{"compound": "Ru(101̄0) (clean surface)", "system": "ordered monolayer of the amine C6H7N (R-NH2 → RNH2*, R = phenyl), surface density 3.49 molecules per nm², 2 in each cell", "method": "rev-vdW-DF2", "remark": "this kind of calculation missed its lab check; such tilts were far too large; a ring has leant over, and binds through its carbons", "average tail tilt angle from the surface normal [°]": 65}
{"compound": "single-layer MoS₂ loaded with 2.9 nm⁻² of added Cl", "system": "recoil ejection of MoCl3 from the surface, outward normal recoil of the entire MoCl₃ group, E = 1.534 eV (2 Mo-S bonds to the substrate, Mo depth 2.06 Å from the topmost atom), 1.40 nm² lateral cell, 0 K, 1 trajectory, ejected fragment = kicked atoms + ligands carried along − any that split off", "method": "r2SCAN molecular dynamics", "Δz(t = 45.73 fs) of the outgoing fragment [angstrom]": 0.51, "Δz(t = 117.92 fs) of the outgoing fragment [angstrom]": 1.02, "Δz(t = 245.32 fs) of the outgoing fragment [angstrom]": 1.50}
{"compound": "a-HfO₂ (6.7 F/nm²)", "system": "F atom (bonded to Hf of the surface) of reacted F2 (split into 2 × F (on Hf)), adsorbate coverage of 0.84 per nm²", "method": "PBEsol ΔSCF on r2SCAN+rVV10 geometries", "remark": "its lab check passed, but had no case like this; one small patch, and a learned potential made the glass; the surface is metastable, as it has a lower form; other products may be lower", "BE(F 1s) relative to E_vac of the surface prior to adsorption (single-line experimental calibration) [eV]": 689.19}
{"compound": "In₂O₃ (amorphous)", "system": "O atom (bonded to 3 In; 3.23 Å from the defect) at an O vacancy (charge 0; the missing O was bonded to 3 In; nearest metals In at 1.9 Å, In at 2.0 Å, In at 2.3 Å, In at 2.5 Å and In at 3.4 Å)", "method": "LAK on r2SCAN geometries", "remark": "such values missed their lab check; a learned potential made the glass; it may ionize in a larger cell; includes a lasting rearrangement of the glass", "NQCC C_Q for ¹⁷O [MHz]": 3.59}
{"compound": "zinc-blende SiGe", "space_group": "F-43m", "system": "P on Ge's site next to interstitial O, an ordered alloy, charge -1, C2v symmetry, atom: the defect's P, with 4 Si and 1 O as neighbours", "method": "r2SCAN meta-GGA", "highest local vibrational mode (LVM) frequency with only this atom allowed to move [cm^-1]": 358, "single-atom vibrational frequency along the axis of intermediate stiffness with all other atoms frozen [cm^-1]": 344, "Einstein-oscillator wavenumber ν̃_E for one atom vibrating along its axis of smallest force constant in an otherwise rigid lattice [cm^-1]": 280}
{"compound": "an N vacancy with added H near the interface of SiO2 on the polar faces of GaN", "system": "5.9 Å into the GaN from interface 2, the N face, (000-1), of GaN against SiO2", "method": "HSE06 hybrid DFT", "remark": "one site in one model; a metastable level; this method missed its lab check", "ε(+1/0) − E_VBM, GaN [eV]": 1.98}
{"compound": "hydroxylated hexagonal La₂O₃(0001) with a surface OH concentration of 10.0 × 10¹⁴ cm⁻²", "system": "Al atom (in C2H5Al; bonded to C, and to 3 O of the surface) of the adsorbed product of the step O-H* + O-AlEt2* → (O)2AlEt* + C2H6 (earlier: AlEt3 monomer binds at O-H and loses Et as C2H6), adsorbate coverage of 0.83 per nm²", "method": "r2SCAN ΔSCF on r2SCAN+rVV10 geometries", "remark": "not checked against measurements; one of several forms of this termination; the surface is metastable, as it has a lower form; the product may have lower forms; a little less sure, as it converged slowly", "Al 2p3/2 core-level shift relative to Al bonded to 3 C in gas-phase AlEt3 [eV]": -2.78, "final-state (screening) part of the Al 2p3/2 shift (relative to Al bonded to 3 C in gaseous AlEt3) [eV]": -1.06}
{"compound": "gallium zinc oxide (amorphous, 1 Ga per 5 Zn)", "system": "O atom (bonded to 1 Ga and 3 Zn; 3.03 Å from the defect) at an O vacancy (charge +2; the missing O was bonded to 1 Ga and 2 Zn; nearest metals Zn at 2.0 Å, Zn at 2.7 Å, Ga at 2.7 Å, Zn at 2.8 Å and Zn at 3.0 Å)", "method": "r2SCAN meta-GGA", "remark": "not checked against measurements; a learned potential made the glass; includes a lasting rearrangement of the glass; without the cell's charged background, about 0.2 eV higher per unit of positive charge; with the core hole its sign may differ", "O 1s binding energy shift in the initial-state approximation, relative to the O mean in the pristine film [eV]": 0.47, "ΔE_B(O 1s, initial state) with respect to the same site in the defect-free cell [eV]": 0.06}
{"compound": "single Co adatom on the Ta_0.75Cr_0.25 top layer of Ta(110)", "method": "GGA-PBEsol", "remark": "not checked against measurements; functionals disagree on its spin; the added element's arrangement is assumed", "lowest hopping diffusion barrier [eV]": 0.990, "activation energy for adatom exchange with a surface atom [eV]": 0.323}
{"compound": "reaction Al(CH₃)₂* + CuI* → Al(CH₃)₂I* + Cu* on Al/Cu-terminated θ-CuAl₂(101)", "method": "harmonic transition-state theory on optB88-vdW//rev-vdW-DF2", "remark": "the same calculation in rev-vdW-DF2 missed its lab check on barriers", "log₁₀(k_1/s⁻¹), forward step, per site with θ = 1 for each adsorbed reactant, T = 200 °C": 8.7, "log₁₀(k_1/s⁻¹), forward step, per site with θ = 1 for each adsorbed reactant, T = 300 °C": 9.1, "log₁₀(k_1/s⁻¹), forward step, per site with θ = 1 for each adsorbed reactant, T = 400 °C": 9.3}
{"compound": "alpha-Al₂O₃", "system": "ruthenium-for-aluminum substitution (Ru_Al), charge -2, spin 1/2, about C1 symmetry, nucleus: O with 3 Al at 1.75 to 1.90 Å and 1 Ru at 2.30 Å, 2.3 Å from the atom with the most spin", "method": "r2SCAN on HSE06 geometries", "remark": "this charge is never the stable one; in a test radical the isotropic part was over 25% off the all-electron value", "¹⁷O A_iso [MHz]": -108, "¹⁷O dipolar hyperfine coupling T (A∥ = a_iso + 2T) [MHz]": -13.8}
{"compound": "α-cristobalite SiO₂(101) surface with 4.9 single silanol groups per nm²", "system": "band of the rock of CH3 bonded to N (mixed with the rock of CH3 bonded to C; the lower in wavenumber of 2 such; 2 modes per cell) at the reacting site before the step O-Hf(NEtMe)(OH)2* + H2O → O-Hf(OH)3* + HNEtMe (earlier: Hf(NEtMe)4 binds at O-H and loses NEtMe as HNEtMe, then H2O replaces the grafted group's NEtMe with OH, releasing HNEtMe (twice)), 1.6 nm² per periodic cell", "method": "GGA-PBEsol", "remark": "not checked against measurements; rough, from few k-points", "in-plane infrared intensity I_x + I_y per cell [km/mol]": 5.2}
{"compound": "a Si dangling bond (backed by three Si) near the interface of HfSiO4 on Si(001)", "system": "0.5 Å into the Si from interface 2, the lower (001) face of Si against HfSiO4, total charge 0, reaction: Si-H + H′2 → Si-H′ + HH′", "method": "HSE06 hybrid DFT", "remark": "one path at one site in one model; this method missed its lab check", "energy of the reaction's starting structure, taking the isolated uncharged passivated site plus H₂ in vacuum as zero [eV]": 0.24, "energy at the top of the reaction barrier, taking the isolated uncharged passivated site plus H₂ in vacuum as zero [eV]": 2.68, "product-state energy referenced to the isolated neutral passivated defect and gaseous H₂ [eV]": 0.20}
{"compound": "substitutional Ta on an Al site near the amorphous Al₂O₃/amorphous InGaZnO₄ interface", "system": "0.4 Å into the amorphous Al2O3 from interface 2, at a site bonded to 4 O, Fermi level at the VBM of amorphous InGaZnO4, against bcc Ta and fcc Al", "method": "HISS", "remark": "one site in one model; includes a wider rearrangement of the stack; not converged with the cell's size; a hybrid's energy for a metal is a doubtful reference; not checked against measurements", "formation energy for a defect charge of +2 [eV]": -6.11}
{"compound": "Si-doped rocksalt Zn₀.₆₇Mg₀.₃₃O with Si on 2.08% of cation sites and charge-compensating cation vacancies on 2.08%", "system": "zero stress, one Zn₃₀Mg₁₆SiO₄₈ special quasirandom structure (SQS)", "method": "DFT-LDA", "remark": "not checked against measurements", "unit-cell edge length a [angstrom]": 4.188}
{"compound": "clean α-MoO₃(010) surface", "system": "ligand transfer O* + GeF4 → O-GeF3* + F*, which hands F to a top Mo atom (originally bonded to 6 O), 1.29 nm² slab cell", "method": "transition-state theory on r2SCAN+rVV10", "remark": "not checked against measurements; the slab may be too thin", "common logarithm of the reaction frequency per free site in s⁻¹ at 150 °C, gas supplied at 1 Torr": -3.9, "common logarithm of the reaction frequency per free site in s⁻¹ at 250 °C, gas supplied at 1 Torr": -3.0, "common logarithm of the reaction frequency per free site in s⁻¹ at 350 °C, gas supplied at 1 Torr": -2.4, "base-10 logarithm of the forward rate constant in s⁻¹ at 150 °C, with the adsorbed state as the initial state": 2.9, "base-10 logarithm of the forward rate constant in s⁻¹ at 250 °C, with the adsorbed state as the initial state": 4.6, "base-10 logarithm of the forward rate constant in s⁻¹ at 350 °C, with the adsorbed state as the initial state": 5.7}
{"compound": "Hf₀.₅Zr₀.₅O₂ + 6.25 at.% La + 6.25 at.% P (cation basis), orthorhombic Pbca, antipolar", "system": "zero stress, one Hf₁₄Zr₁₄La₂P₂O₆₄ special quasirandom structure (SQS)", "method": "r2SCAN+rVV10", "cell volume normalised by the number of cation sites [Å^3]": 34.35}
{"compound": "amorphous In-Zn oxide (In:Zn = 1:2)", "system": "O atom (bonded to 1 In and 3 Zn; 2.75 Å from the defect) at an O vacancy holding one H (charge -1; as H on metal; the missing O was bonded to 1 In and 3 Zn; nearest metals Zn at 1.9 Å, Zn at 2.1 Å, In at 2.3 Å, Zn at 2.4 Å and Zn at 2.8 Å)", "method": "r2SCAN meta-GGA", "remark": "not checked against measurements; a learned potential made the glass; it may ionize in a larger cell; metals trap two of the electrons, and in HSE06 such forms are almost never as stable as charge +1; without the cell's charged background, about 0.2 eV higher per unit of positive charge; with the core hole its sign may differ", "O 1s binding energy shift in the initial-state approximation, relative to the O mean in the pristine film [eV]": -0.18, "ΔE_B(O 1s, initial state) with respect to the same site in the defect-free cell [eV]": -0.25}
{"compound": "2H-AlN", "system": "boron-for-aluminum substitution complexed with a nitrogen vacancy (B_Al–V_N), charge 0, spin 1/2, about Cs symmetry, nucleus: Al with 4 N at 1.88 to 1.94 Å, 3.01 Å from the atom with the most spin", "method": "HSE06 hybrid DFT", "²⁷Al nuclear quadrupole coupling constant (NQCC) [MHz]": 3.09, "nuclear quadrupole coupling asymmetry η": 0.58, "spin density integrated over the atom's Voronoi cell [electrons]": 0.009, "net s-electron spin within the atom's projector augmented-wave sphere [electrons]": 0.002, "p-orbital spin population in the atom's PAW sphere [electrons]": 0.002, "d-orbital spin population in the atom's PAW sphere [electrons]": 0.001}
{"compound": "ZrSi2", "space_group": "Cmcm", "system": "free-standing 3.22 nm thick (010) film, 21 atomic layers, both faces Si-terminated and cut 2.14 Å above the next Zr layer", "method": "RPBE on rescaled r2SCAN geometries", "remark": "not checked against measurements", "E − E_bulk per atom (0 K, μ of excess atoms set to that of diamond-cubic Si) [eV/atom]": 0.115, "excess energy per unit nominal surface area at 0 K with diamond-structure silicon as the reference for surplus atoms [J/m²]": 1.74}
{"compound": "GaAlSb2", "space_group": "P-4m2", "system": "Rh on Ga's site, an ordered alloy", "method": "DD-RSH-CAM", "remark": "spin-orbit coupling matters here, and is left out; less sure for a partly filled d or f shell; a lower state may be missing; a charge may not be stable", "(0/+) level relative to the valence band maximum [eV]": 0.23, "(0/+) level's depth below the conduction band minimum [eV]": 0.93, "(-/0) level relative to the valence band maximum [eV]": 0.45, "(-/0) level's depth below the conduction band minimum [eV]": 0.71}
{"compound": "N vacancy close to the Si₃N₄/GaN interface for the two polar orientations of GaN", "system": "1.4 Å from the Si₃N₄/Ga-face GaN(0001) interface (interface 1), on the GaN side", "method": "HISS", "remark": "one site in one model; one charge is only metastable; the defect moves or rebonds away from this site; the same calculation in HSE06 missed its lab check", "ε(-1/-3) − E_VBM, GaN [eV]": 4.33}
{"compound": "clean InAs(110) surface", "system": "reaction As(CH3)3(g) → As(CH3)2* + CH3* (dissociative adsorption; As(CH3)2 goes to the As atom and CH3 to the In atom) at two bonded surface atoms (bare In and bare As), in-plane supercell area 1.57 nm²", "method": "RPBE//r2SCAN+rVV10", "remark": "not checked against measurements", "energy of adsorption before reaction, with negative values for bound states [eV]": -0.17, "product energy referenced to the separated reactants [eV]": 0.14}
{"compound": "IrCl₃ on Cl/Ir(111) at an Cl precoverage of 7.8 atoms/nm²", "system": "slab cell with a surface area of 1.03 nm²", "method": "r2SCAN+rVV10//rev-vdW-DF2", "remark": "the same calculation in rev-vdW-DF2 missed its lab check on clean surfaces; the layer rearranges into a higher form than its reference, and a lower one may exist; an adsorbed state may be short-lived; the search may have missed a lower arrangement of the layer", "chemisorption or physisorption energy (negative if bound) [eV]": -2.32}
{"compound": "Ga_Sn + V_S complex in suspended monolayer 1T-SnS₂", "method": "rev-vdW-DF2", "remark": "not checked against measurements", "formation energy when neutral (from solid Ga, α-Sn and α-S) [eV]": 1.16}
{"compound": "amorphous In-Ga oxide (In:Ga = 3:1)", "system": "O atom (neighbours In at 2.14 Å (which has 5 O), In at 2.19 Å (6 O), In at 2.28 Å (6 O)), defect-free, quenched sample 6, 1 eV broadening, energy scale calibrated to ZnO's measured peak", "method": "r2SCAN with half a core hole", "remark": "such values missed their lab check; a learned potential made the glass", "O K-edge onset energy (σ = 0.25 Mb) [eV]": 530.91, "E_centroid (O K-edge XAS, 528–548 eV) [eV]": 537.64, "O K-edge NEXAFS peak position (1st of 2) [eV]": 533.6, "O K-edge absorption peak energy (2nd of 2 peaks) [eV]": 537.8}
{"compound": "bare (110)-oriented Mo", "system": "band of the rock of CH3 bonded to C (mixed with the C-C stretch of CH3 bonded to C; the lower in wavenumber of 2 such; one mode per cell) at the reacting site after the step EtSH → SEt* + H* (EtSH dissociates at a bond to H), 1.1 nm² per periodic cell", "method": "r2SCAN+rVV10", "remark": "not checked against measurements; the product may have lower forms", "I_IR per cell (E ⊥ surface) [km/mol]": 5.4}
{"compound": "HfSiO4", "space_group": "I41/amd", "system": "P on Si's site next to Y on Hf's site, charge +1, spin 1/2, about Cs symmetry, nucleus: O with 1 Si at 1.69 Å, 1 Hf at 2.25 Å and 1 Y at 2.48 Å, with the most spin", "method": "HSE06 hybrid DFT", "¹⁷O A_iso [MHz]": -44.8, "¹⁷O dipolar hyperfine coupling T (A∥ = a_iso + 2T) [MHz]": -109, "quadrupolar coupling constant χ of oxygen-17 [MHz]": -11.9, "nuclear quadrupole coupling asymmetry η": 0.62, "spin density integrated over the atom's Voronoi cell [electrons]": 0.715, "net s-electron spin within the atom's projector augmented-wave sphere [electrons]": 0.011}
{"compound": "TiN(111), with a full layer of NH in the places of the next N", "system": "C atom (in C4H12NSi; bonded to 2 H, N and C; one of 2 alike) of the adsorbed product of the step N-H* + SiH2(NEt2)2 → N-SiH2(NEt2)* + HNEt2, coverage 1.08 per nm²", "method": "r2SCAN+rVV10", "remark": "an idealized termination; the product may have lower forms", "distance from C to its nearest bonded H neighbour [angstrom]": 1.09, "longest C–H bond length [angstrom]": 1.10, "C–N bond length [angstrom]": 1.46, "internuclear distance of the carbon-carbon bond [angstrom]": 1.53, "height above the topmost non-hydrogen atom of the adsorbate-free surface [angstrom]": 3.3}
{"compound": "bond scission in SiI₃N(C(CH₃)(NCH(CH₃)₂))(CH(CH₃)₂)* giving iPr-amd* + SiI₃* on CoSi₂(110) with mixed Co/Si termination", "system": "iPr-amd: N,N'-diisopropylacetamidinate", "method": "RPBE//rev-vdW-DF2", "remark": "a lower, chelated state may have been missed; the reactant is unbound in this method, so this means little", "forward barrier E_a,fwd, referenced to the adsorbed reactant [eV]": 1.44}
{"compound": "zircon-type ZrSiO₄", "system": "oxygen divacancy (V_O–V_O), charge +1, spin 1/2, about C2v symmetry, nucleus: Si with 4 O at 1.63 to 1.65 Å, 5.47 Å from the atom with the most spin, mean of 2 alike", "method": "r2SCAN on HSE06 geometries", "spin density integrated over the atom's Voronoi cell [electrons]": 0.003}
{"compound": "amorphous phase of TiSi₂O₆", "system": "one NH3 molecule, at one cell's bottleneck, in a ring of 3 Ti, 3 Si and 6 O atoms, centred 1.84 Å from the nearest atom of the undisturbed glass, closest contact H to O 2.00 Å, at the transition state", "method": "r2SCAN+rVV10", "remark": "a learned potential made the glass", "net molecular charge (Bader) [e]": 0.12, "maximum intramolecular bond distance [angstrom]": 1.020, "largest atomic displacement u_max (glass atoms only) [angstrom]": 0.68, "distortion energy of the glass matrix [eV]": 1.13}